Simulation summary

otherwise H-covered Si(110), reaction SiH3Cl(g) → SiH3* + Cl* (dissociative adsorption) at two top atoms that surface each other across a trough (bare Si and bare Si), 1.25 nm² cell by transition-state theory on HSE06-D3(BJ)//r2SCAN+rVV10 (remark: r2SCAN+rVV10 missed its lab check on barriers) => log10 of the rate constant of crossing the barrier in s⁻¹ (from the adsorbed state, 800 °C) 10.0, log10 of the rate constant of crossing the barrier in s⁻¹ (from the adsorbed state, 1000 °C) 10.3
a-SiO2 (4.1 OH/nm²), etch step (*O)SiF3 + H2O(g) + H2O(g) → *OH + H2O(g) + SiF3(OH)(g) (H2O breaking the last Si-O back bond, with a second H2O as the proton's relay; once the site has reacted with 2 HF), reaction site: Si, initial bonds to F: 1.56, 1.57 and 1.57 Å, to O: 1.60 Å, bond broken: 1.60 Å, cell area: 1.45 nm² by transition-state theory on rev-vdW-DF2//r2SCAN+rVV10 (remark: r2SCAN+rVV10 missed its lab check on barriers; one patch of a glass that a learned potential made; one site of one small amorphous model; the products lie above the transition state; the surface is metastable, as it has a lower form) => log10 of the rate constant of crossing the barrier in s⁻¹ (from the adsorbed state, 25 °C) 3.5, log10 of the rate constant of crossing the barrier in s⁻¹ (from the adsorbed state, 250 °C) 8.1, log10 of the rate constant of crossing the barrier in s⁻¹ (from the adsorbed state, 600 °C) 10.6